Simulation summary

| crystal | symmetry | system | theory | remark | result |
|---|---|---|---|---|---|
| SnAlTi4C2 | P-6m2, no. 187 | Ti_Sn^0, 32-atom cell | r²SCAN | - | avg. 1NN radial relaxation around the defect (+ outward, − inward) -0.001 Å; maximum change in position of a host atom 0.035 Å |
| Zn3Rh2Y | P6/mmm, no. 191 | V_Y^0, 36-atom cell | r²SCAN | - | avg. 1NN radial relaxation around the defect (+ outward, − inward) 0.005 Å; maximum change in position of a host atom 0.060 Å |
| Ga8RhSc2 | P4/mmm, no. 123 | V_Ga^0 (site 1 of 3), 33-atom cell | r²SCAN | - | avg. 1NN radial relaxation around the defect (+ outward, − inward) -0.036 Å; maximum change in position of a host atom 0.123 Å |
| Ni6PtGe | P-6m2, no. 187 | Pt_Ni^0 (site 2 of 2), 24-atom cell | PBEsol | - | avg. 1NN radial relaxation around the defect (+ outward, − inward) 0.049 Å; maximum change in position of a host atom 0.079 Å |
| ordered Cd0.5Hg0.125Zn0.375Se | Cm, no. 8 | V_Cd^0 (site 4 of 4), 32-atom cell | r²SCAN | - | avg. 1NN radial relaxation around the defect (+ outward, − inward) -0.191 Å; maximum change in position of a host atom 0.217 Å |
| B4P2AsSb | R3m, no. 160 | V_P^0 (site 2 of 2), 72-atom cell | r²SCAN | - | avg. 1NN radial relaxation around the defect (+ outward, − inward) 0.240 Å; maximum change in position of a host atom 0.284 Å |
| Al4Pt3TiY2 | P-4m2, no. 115 | Al_Pt^0 (8-fold site), 30-atom cell | r²SCAN | - | avg. 1NN radial relaxation around the defect (+ outward, − inward) 0.037 Å; maximum change in position of a host atom 0.071 Å |
| ordered Hf0.5Ti0.5PtSe4 | P2/m, no. 10 | V_Pt^0 (site 1 of 2), 24-atom cell | r2SCAN+D3(BJ) | - | avg. 1NN radial relaxation around the defect (+ outward, − inward) -0.127 Å; maximum change in position of a host atom 0.611 Å |
| Rh4ScLa2P3 | P-4m2, no. 115 | V_La^0, 30-atom cell | r²SCAN | - | avg. 1NN radial relaxation around the defect (+ outward, − inward) -0.028 Å; maximum change in position of a host atom 0.206 Å |
| Co2BaB2 | I4/mmm, no. 139 | V_B^0, 25-atom cell | r²SCAN | - | avg. 1NN radial relaxation around the defect (+ outward, − inward) 0.021 Å; maximum change in position of a host atom 0.033 Å |
| SnY4N2S | P-6m2, no. 187 | V_N^0, 32-atom cell | r²SCAN | - | avg. 1NN radial relaxation around the defect (+ outward, − inward) 0.091 Å; maximum change in position of a host atom 0.099 Å |
| CoLaAs2 | I4/mmm, no. 139 | V_Co^0, 32-atom cell | r²SCAN | - | avg. 1NN radial relaxation around the defect (+ outward, − inward) -0.068 Å |
| Sn2TaHf2Se10 | C2/m, no. 12 | V_Se^0 (next to 2 Hf and 1 Sn), 45-atom cell | r2SCAN+D3(BJ) | - | avg. 1NN radial relaxation around the defect (+ outward, − inward) 0.311 Å; maximum change in position of a host atom 0.446 Å |
| Ti4Si2CN | P-3m1 | neutral N-on-C antisite, 32-atom cell | r²SCAN | - | avg. 1NN radial relaxation around the defect (+ outward, − inward) -0.009 Å; maximum change in position of a host atom 0.012 Å |
| Ag7Cr | Fm-3m, no. 225 | Ag_Cr^0, 32-atom cell | r²SCAN | - | avg. 1NN radial relaxation around the defect (+ outward, − inward) 0.007 Å; maximum change in position of a host atom 0.007 Å |
| CuAu11Sr | P-1, no. 2 | V_Au^0 (next to 12 Au, 1 Cu and 1 Sr), 26-atom cell | r²SCAN | - | avg. 1NN radial relaxation around the defect (+ outward, − inward) -0.037 Å; maximum change in position of a host atom 0.202 Å |
| Bi2NiAu | P-3m1, no. 164 | Au_Ni^0, 36-atom cell | r²SCAN | - | avg. 1NN radial relaxation around the defect (+ outward, − inward) 0.124 Å; maximum change in position of a host atom 0.141 Å |
| ZnZr2N | P6_3/mmc, no. 194 | V_N^0, 32-atom cell | r²SCAN | - | avg. 1NN radial relaxation around the defect (+ outward, − inward) 0.061 Å; maximum change in position of a host atom 0.062 Å |
| FeCaB | P4/nmm, no. 129 | V_Ca^0, 24-atom cell | r²SCAN | - | avg. 1NN radial relaxation around the defect (+ outward, − inward) 0.002 Å; maximum change in position of a host atom 0.043 Å |
| NiPd2Fe | P2/m, no. 10 | Ni_Pd^0 (next to 2 Fe, 4 Ni and 6 Pd), 32-atom cell | PBEsol | - | avg. 1NN radial relaxation around the defect (+ outward, − inward) -0.041 Å; maximum change in position of a host atom 0.054 Å |
| Mo3Ta13 | Amm2, no. 38 | V_Ta^0 (site 5 of 7), 32-atom cell | r²SCAN | doubtful: the result may have an error that comes from the set-up or the analysis | avg. 1NN radial relaxation around the defect (+ outward, − inward) -0.036 Å |
| CoIr8 | I4/mmm, no. 139 | V_Ir^0 (next to 1 Co and 11 Ir), 27-atom cell | r²SCAN | - | avg. 1NN radial relaxation around the defect (+ outward, − inward) -0.028 Å; maximum change in position of a host atom 0.047 Å |
| ordered In0.75Ga0.25P0.5Sb0.5 | Pm, no. 6 | V_Sb^0 (next to 1 Ga and 3 In), 32-atom cell | r²SCAN | - | avg. 1NN radial relaxation around the defect (+ outward, − inward) -0.232 Å; maximum change in position of a host atom 0.894 Å |
| SnGa2ZnSr | Imm2, no. 44 | V_Ga^0 (5-fold site), 25-atom cell | r²SCAN | - | avg. 1NN radial relaxation around the defect (+ outward, − inward) -0.098 Å; maximum change in position of a host atom 0.295 Å |